First-principles data

gaseous In(SH)2, name: bis(sulfanyl)indium
functional: binary-encounter-Bethe (BEB) theory on Hartree-Fock orbitals with an ωB97M-V threshold
remark: not checked against measurements
peak total electron-impact ionisation cross-section: 12.2 Å²
energy of the electron-impact ionisation cross-section maximum: 63 eV

gaseous Cu(NEtMe), name: (ethylmethylamido)copper
functional: binary-encounter-Bethe (BEB) theory on Hartree-Fock orbitals with an ωB97M-V threshold
remark: not checked against measurements; Hartree-Fock's electronic state may differ from DFT's
peak total electron-impact ionisation cross-section: 13.9 Å²
energy of the electron-impact ionisation cross-section maximum: 85 eV

gaseous SbH2F, name: fluorodihydridoantimony
functional: binary-encounter-Bethe (BEB) theory on Hartree-Fock orbitals with an ωB97M-V threshold
remark: not checked against measurements
peak total electron-impact ionisation cross-section: 5.73 Å²
energy of the electron-impact ionisation cross-section maximum: 72 eV

gaseous SeMe(SiH3), name: methyl(silyl)selenium
functional: binary-encounter-Bethe (BEB) theory on Hartree-Fock orbitals with an ωB97M-V threshold
remark: not checked against measurements
peak total electron-impact ionisation cross-section: 11.6 Å²
energy of the electron-impact ionisation cross-section maximum: 62 eV

gaseous Ti(NMe2)4, name: tetrakis(dimethylamido)titanium (TDMAT)
functional: binary-encounter-Bethe (BEB) theory on Hartree-Fock orbitals with an ωB97M-V threshold
remark: not checked against measurements; Hartree-Fock's electronic state may differ from DFT's
peak total electron-impact ionisation cross-section: 35.1 Å²
energy of the electron-impact ionisation cross-section maximum: 76 eV

gaseous MoCl3(NEtMe), name: trichloro(ethylmethylamido)molybdenum
functional: binary-encounter-Bethe (BEB) theory on Hartree-Fock orbitals with an ωB97M-V threshold
remark: not checked against measurements; Hartree-Fock's electronic state may differ from DFT's
peak total electron-impact ionisation cross-section: 22.7 Å²
energy of the electron-impact ionisation cross-section maximum: 76 eV

gaseous LuH2, name: lutetium dihydride
functional: binary-encounter-Bethe (BEB) theory on Hartree-Fock orbitals with an ωB97M-V threshold
remark: not checked against measurements; Hartree-Fock's electronic state may differ from DFT's
peak total electron-impact ionisation cross-section: 6.11 Å²
energy of the electron-impact ionisation cross-section maximum: 57 eV

gaseous NOI, name: iodooxonitrogen
functional: binary-encounter-Bethe (BEB) theory on Hartree-Fock orbitals with an ωB97M-V threshold
remark: not checked against measurements
peak total electron-impact ionisation cross-section: 8.02 Å²
energy of the electron-impact ionisation cross-section maximum: 66 eV

gaseous AlMe(NMe2), name: (dimethylamido)(methyl)aluminium
functional: binary-encounter-Bethe (BEB) theory on Hartree-Fock orbitals with an ωB97M-V threshold
remark: not checked against measurements
peak total electron-impact ionisation cross-section: 14.2 Å²
energy of the electron-impact ionisation cross-section maximum: 68 eV

gaseous [NbCl5]2, name: niobium pentachloride dimer
functional: binary-encounter-Bethe (BEB) theory on Hartree-Fock orbitals with an ωB97M-V threshold
remark: not checked against measurements; Hartree-Fock's electronic state may differ from DFT's
peak total electron-impact ionisation cross-section: 36.0 Å²
energy of the electron-impact ionisation cross-section maximum: 74 eV

gaseous MnCp(NH2), name: amido(cyclopentadienyl)manganese
functional: binary-encounter-Bethe (BEB) theory on Hartree-Fock orbitals with an ωB97M-V threshold
remark: not checked against measurements; Hartree-Fock's electronic state may differ from DFT's
peak total electron-impact ionisation cross-section: 16.6 Å²
energy of the electron-impact ionisation cross-section maximum: 77 eV

gaseous Se(SiMe3), name: (trimethylsilyl)selenium
functional: binary-encounter-Bethe (BEB) theory on Hartree-Fock orbitals with an ωB97M-V threshold
remark: not checked against measurements
peak total electron-impact ionisation cross-section: 15.9 Å²
energy of the electron-impact ionisation cross-section maximum: 66 eV

gaseous TaCl5(OH2), name: aquapentachlorotantalum
functional: binary-encounter-Bethe (BEB) theory on Hartree-Fock orbitals with an ωB97M-V threshold
remark: not checked against measurements; Hartree-Fock's electronic state may differ from DFT's
peak total electron-impact ionisation cross-section: 20.6 Å²
energy of the electron-impact ionisation cross-section maximum: 74 eV

gaseous TaCl2(NH2), name: amidodichlorotantalum
functional: binary-encounter-Bethe (BEB) theory on Hartree-Fock orbitals with an ωB97M-V threshold
remark: not checked against measurements; Hartree-Fock's electronic state may differ from DFT's; a ground state's spin is unsure; spin-contaminated
peak total electron-impact ionisation cross-section: 13.6 Å²
energy of the electron-impact ionisation cross-section maximum: 70 eV

gaseous Mo(NtBu)Cl, name: (tert-butylimido)chloromolybdenum
functional: binary-encounter-Bethe (BEB) theory on Hartree-Fock orbitals with an ωB97M-V threshold
remark: not checked against measurements; Hartree-Fock's electronic state may differ from DFT's
peak total electron-impact ionisation cross-section: 19.7 Å²
energy of the electron-impact ionisation cross-section maximum: 74 eV

gaseous TeMe(NHMe), name: methyl(methylamido)tellurium
functional: binary-encounter-Bethe (BEB) theory on Hartree-Fock orbitals with an ωB97M-V threshold
remark: not checked against measurements
peak total electron-impact ionisation cross-section: 13.3 Å²
energy of the electron-impact ionisation cross-section maximum: 66 eV